Q: What does HSE06 give for InNiO3 (Pnma) (remark: doubtful: it includes the strain energy of another functional's geometry)?
A: The ΔHf is -1.25 eV per atom.

Task: estimate the PBEsol result for the neutral point defect Va_Ag (12-fold site) in Ag3AuS2 (C2/c) (24-site supercell, all Δμ = 0 relative to the elemental phases).
Answer: ΔEf 0.31 eV